## SiO$_2$ (amorphous, surface OH: 4.1 nm⁻²), band of the antisymmetric Si-C stretch of CH3 bonded to Si (mixed with the rock of CH3 bonded to Si; motion of the slab's own bonds; 2 modes per cell) at the reacting site after the step O-H* + SiMe3Cl → O-SiMe3* + HCl, 1.5 nm² cell
rev-vdW-DF2 results
remark: one small patch, and a learned potential made the glass; the product may have lower forms
average bond length for the stretching mode: 1.874 Å